r2SCAN+rVV10 gives initially bare Al(111), after adsorbing 4.8 Br per nm² (0.83 nm² cell) (remark: a rebuilt layer, which a real surface needn't reach; from a provisional projection) a mean Br-Al ICOHP (added Br bonded to 2 Al) of -3.73 eV and a mean Br-Al bond order ICOBI (added Br bonded to 2 Al) of 0.53. r2SCAN+rVV10 gives initially bare AlN(10-10) after substitution of 3.2 N per nm², each by 3 Br (0.93 nm^2 surface supercell) (remark: a rebuilt layer, which a real surface needn't reach; from a provisional projection) a mean Br-Al ICOHP (added Br bonded to 2 Al) of -4.18 eV and a mean Br-Al bond order ICOBI (added Br bonded to 2 Al) of 0.54. r2SCAN+rVV10 gives rearranged OH-terminated amorphous Al2O3 with 3.6 OH/nm² replaced by Br (1.11 nm^2 surface supercell) (remark: a rebuilt layer, which a real surface needn't reach; from a provisional projection; one patch of a glass that a learned potential made) a mean Br-Al ICOHP (added Br bonded to 1 Al) of -6.72 eV and a mean Br-Al bond order ICOBI (added Br bonded to 1 Al) of 0.86.